{"compound": "ferroelectric orthorhombic HfO2 (space group Pca21) with 3.12% of the anion sites occupied by Se", "system": "no external stress, supercell composition Hf32O62Se2", "method": "r2SCAN+rVV10", "Z*(Hf), mean [e]": 5.21, "Z*(O), mean [e]": -2.63, "Z*(Se), mean [e]": -1.69}